{"compound": "Si: silicon with 1 B and 2 O added, and 2 Si removed, in charge state −1, structure f3b24e", "method": "PBEsol", "net change in energy since the start [eV]": 0.26}